Computed values

crystal & case & functional & remark & result \\
\hline
HNMe2 adsorbed on AlN(10-10), with one NH2 on each top Al and one H on each top N & molecular adsorption, coverage 1.08 nm⁻² & rev-vdW-DF2//r2SCAN+rVV10 & not checked against measurements & adsorption energy (negative if bound) -0.47 eV \\
SiH$_2$I$_2$ adsorbed on the Cl-precovered (8.5 nm⁻²), Co/Si-terminated CoSi(100) surface & 1.17 nm² surface supercell & r2SCAN+rVV10//rev-vdW-DF2 & the same calculation in rev-vdW-DF2 missed its lab check on clean surfaces; the surface itself rearranges; it may split as it lands; the slab's lower magnetic state isn't used & adsorption energy (negative if bound) -0.43 eV \\
GaMe3 adsorbed on β-Si3N4(0001) with 6.0 Cl and 6.0 NH per nm² & molecular adsorption, coverage 0.67 nm⁻² & HSE06-D3//r2SCAN+rVV10 & not checked against measurements; at best metastable, as a reacted form is lower in r2SCAN+rVV10 & adsorption energy (negative if bound) -0.43 eV \\
Al(CH$_3$)$_3$ on Al/Rh-terminated RhAl(110) with 3.0 preadsorbed PF$_3$ per nm² & 1.01 nm² surface supercell & optB88-vdW//rev-vdW-DF2 & the same calculation in rev-vdW-DF2 missed its lab check on clean surfaces; a bond is so stretched that an adsorbate may be little more than its pieces; an adsorbed state may be short-lived & adsorption energy (negative if bound) -1.26 eV; change in adsorption energy from the clean surface (positive if weaker) 0.17 eV \\